Simulation summary

According to rev-vdW-DF2, Pt3TiTeSe7 in Cm (+0.8% biaxial strain in the (001) plane) has a calculated band gap of 0.00 eV.

At the DFT-PBEsol level, CoPtNi6 intermetallic in P-6m2 shows an elastic constant C13 of 152.4 GPa, an elastic constant C33 of 396.6 GPa, an elastic constant C44 of 62.59 GPa, a largest spin moment on one atom of 1.883 μB, a Poisson's ratio (Hill average) of 0.337 and a longitudinal speed of sound in a polycrystal of 5.566 km/s.

At the DFT-PBEsol level, lithium calcium yttrium sulfide (Li2CaY3S6) in C2/m shows a density of states within about 0.4 eV of the Fermi level of 0.216 states/eV per atom, a shear modulus (Hill average) of 40.21 GPa, a Young's modulus (Hill average) of 99.08 GPa, a Poisson's ratio (Hill average) of 0.232, a longitudinal speed of sound in a polycrystal of 5.732 km/s and a transverse speed of sound in a polycrystal of 3.386 km/s.

At the TM level, magnesium nickel silicide (Mg2Ni3Si) in R-3m shows a density of states within about 0.2 eV of the Fermi level of 0.395 states/eV per atom.

At the DFT-PBEsol level, Ga4N2AsSb in Pmm2 shows a lowest optical phonon at the zone centre (negative if imaginary) of -86.51 cm⁻¹.

At the DFT-HSE06 level, chromium tin sulfide (Cr4SnS8) in F-43m (tetrahedral spin order) shows a calculated band gap of 0.66 eV.

According to DFT-HSE06, C10H8I2N2Pt in C2/c (remark: doubtful: it includes the strain energy of another functional's geometry) has a formation energy of -0.08 eV per atom.

At the TASK level, TiNb4 intermetallic in C2/m (+0.8% uniaxial deformation along [100]) shows a density of states within about 0.2 eV of the Fermi level of 1.211 states/eV per atom.

According to DFT (LDA), beryllium telluride (BeTe) in F-43m (+1.2% uniaxial deformation along [110]) has a volume of 21.6 Å³ per atom.

At the HSE06+D3 level, WSe2 in P-6m2 (-3% biaxial strain in the (0001) plane) shows an electron effective mass of 0.41 electron masses.

At the HISS+SOC level, cesium oxide (Cs2O) in R-3m shows a volume of 36.7 Å³ per atom.

According to DD-PBE0, Ag2SeSrTe in P3m1 (under biaxial strain of +3% in the (10-10) plane) has a calculated smallest direct gap of 0.942 eV.

According to SevenNet-l3i5 (machine-learned potential), ordered W0.5Mo0.5Co in P4/mmm has a shear modulus (Hill average) of 71.63 GPa, a Young's modulus (Hill average) of 198.3 GPa, an elastic constant C11 of 393.1 GPa, an elastic constant C12 of 191.1 GPa, an elastic constant C13 of 252.1 GPa and an elastic constant C33 of 410.8 GPa.

At the DFT-r2SCAN level, VCo2Si3 in R3m shows a formation energy of -0.43 eV per atom.

At the r²SCAN+SOC level, CdLa5S8 in I-4 shows a formation energy of -2.24 eV per atom.

According to DFT-HSE06, In3Ga2P2Bi3 in R3m has a calculated band gap of 0.00 eV.

At the DFT-r2SCAN level, half-Heusler AuDyPb shows a density of states within about 0.2 eV of the Fermi level of 2.636 states/eV per atom, a mean Fermi velocity of 0.561 10⁵ m/s, a spin polarisation near the Fermi level of -92.79 % and a largest spin moment on one atom of 4.660 μB.

At the DFT-r2SCAN level, ordered In0.4Ga0.6N in R3m (-0.5% uniaxial deformation along [11-20]) shows a lattice constant c of 41.10 Å, a density of 6.474 g/cm³, a mean distance to the nearest neighbour of 1.994 Å, a shortest distance from In to its first shell of neighbours of 2.098 Å, a longest distance from In to its first shell of neighbours of 2.175 Å and a mean transverse strain of 0.138 %.

According to PBEsol0, AsN2PPb4Zn2 in Pm has a calculated smallest direct gap of 1.268 eV.

At the MACE-MPA-0 (machine-learned potential) level, STeY in Cm shows a bulk modulus of 48 GPa.

At the mTASK level, Cs2SnCl2At2 in I4/mmm (at 0.5 GPa) (remark: doubtful: the result may have an error that comes from the set-up or the analysis) shows an electron effective mass of 0.30 electron masses.

At the r²SCANh level, Al2In2P3Sb in Cm shows a calculated smallest direct gap of 1.256 eV.

According to DFT-r2SCAN, calcium copper oxide (CaCu2O2) in I41/amd has a density of 5.045 g/cm³, a mean distance to the nearest neighbour of 1.933 Å, a lattice constant a of 5.241 Å, a lattice constant c of 9.547 Å and a mean distance from the Ca site to its 6 nearest neighbours of 2.508 Å.

At the GFN1-xTB (tight binding) level, CN2V3W in Imm2 (under biaxial strain of +2.4% in the (010) plane) shows a volume of 9.3 Å³ per atom.

At the DFT (LDA) level, a sheet of hafnium zirconium titanium selenide (HfZrTi2Se8) (uniaxial ΔL/L_0 = +0.5% along the in-plane direction orthogonal to a shortest lattice vector) shows a work function of 5.57 eV.

At the DFT-HSE06 level, Rb2NaBi intermetallic in P63/mmc shows a calculated smallest direct gap of 0.316 eV, a shear modulus (Hill average) of 7.63 GPa, a Young's modulus (Hill average) of 18.86 GPa, an elastic constant C11 of 24.88 GPa, an elastic constant C12 of 8.06 GPa and an elastic constant C13 of 5.99 GPa.

According to HSE06+D3, Ga3In5Se4Te4 in P3m1 (under 6 GPa) has a calculated smallest direct gap of 0.893 eV.

At the evGW0@PBEsol level, ordered Sn0.5Ge0.5O2 in Cmmm shows a calculated band gap of 3.13 eV.

At the DFT-HSE06 level, yttrium niobium selenide (YNbSe4) in I41/a shows a volume of 26.2 Å³ per atom.

At the DFT-r2SCAN level, LiAl2IO6 in R3 (remark: doubtful) shows a hole mass (harmonic mean over directions) of 2.243 m_e.

According to DFT-PBEsol, Rh8Cu intermetallic in I4/mmm (under 8 GPa) has a volume of 13.1 Å³ per atom.

At the evGW0@r²SCAN level, O6Pb2SbY in Fm-3m shows a calculated band gap of 2.81 eV.